r2SCAN+U run on CeTiO₄ (space group I4₁/a, #88) finished: enthalpy of formation = -3.51 eV atom⁻¹
DFT (r2SCAN) run on La2Zn2O2Te2Se (space group I-4m2) finished: enthalpy of formation = -2.12 eV atom⁻¹
r2SCAN+rVV10 run on ThRh2As (space group P21/c) finished: enthalpy of formation = -1.01 eV atom⁻¹
r2SCAN+rVV10 run on Cs₃CuMoSeS₄ (space group P2₁/m, #11) finished: enthalpy of formation = -1.04 eV atom⁻¹
r2SCAN+rVV10 run on NaLa₄Co₂Zn₂B₂ (space group I4/mmm, #139) finished: enthalpy of formation = -0.27 eV atom⁻¹
DFT (r2SCAN) run on B2 VMn, without spin polarization finished: enthalpy of formation = -0.14 eV atom⁻¹
DFT (r2SCAN) run on ReMnIr₂ (space group P4/mmm, #123) finished: enthalpy of formation = -0.34 eV atom⁻¹
r2SCAN+D4 run on Ge₄SiS₆ (space group Cc, #9) finished: enthalpy of formation = -0.31 eV atom⁻¹